Simulation summary

Formula & Symmetry & Functional & Volume [Å³ per atom] \\
\hline
hexagonal Hf3Pd2CuZn3 & P-62m, #189 & r2SCAN meta-GGA & 16 \\
orthorhombic FeInGaO4 & Imma, #74 & r2SCAN+U & 12 \\
FeTi4Te8 & C2/m & r2SCAN+rVV10 & 25 \\
orthorhombic RbOH·H2O & Cmc21, #36 & r2SCAN meta-GGA & 11 \\